Calculated properties

Task: estimate the r2SCAN+rVV10 with HSE06 band edges result for R3m CsGeI3(11-20) on F-43m AlSb(110).
Answer: valence offset (film less substrate) -1.00 eV and conduction offset (film less substrate) -1.49 eV